Computed values

V2IrGe [P21/m] | r²SCAN + spin-orbit coupling | magnetic anisotropy constant 1.93 MJ/m³ | magnetic anisotropy energy 0.33 meV per magnetic atom
tetragonal Li2CaSiO4 [I-42m] | r²SCAN | quadrupole coupling size (O) 2.22 MHz | highest NQR line (O) 0.640 MHz